[PET-MAD-S 1.6 (machine-learned potential)] Bi3Sb2Se in #164: volume = 30.7 Å^3/atom